{"formula": "AsIn₆PS₄", "sg": "No. 12", "xc": "HSE06 hybrid DFT", "formation energy per atom [eV/atom]": -0.36}
{"formula": "AlLiSe₄Zn₂", "sg": "No. 121", "xc": "vdW-DF2", "formation energy per atom [eV/atom]": -1.00}